Simulation summary

When Al$_8$P$_3$As$_4$Sb in Pm is calculated with PET-OMat-S+D3(BJ) (machine-learned potential), the G$_{VRH}$ is 39.25 GPa, the Young's modulus (Voigt–Reuss–Hill average) is 100.2 GPa, the frequency of the highest optical mode at Γ in the computed cell is 448.9 cm^-1, the ν$_{VRH}$ is 0.276, the Vickers hardness predicted by an empirical model is 5.926 GPa and the speed of sound (longitudinal, polycrystalline) is 6.134 km/s.
We ran DFT (PBEsol) on SnGe$_7$Si$_4$ in P3m1 and found that its G$_{VRH}$ is 44.98 GPa, its Young's modulus (Voigt–Reuss–Hill average) is 111.6 GPa, its elastic constant C$_{11}$ is 133.9 GPa, its elastic constant C$_{12}$ is 44.43 GPa, its elastic constant C$_{13}$ is 31.53 GPa and its elastic constant C$_{33}$ is 162.8 GPa.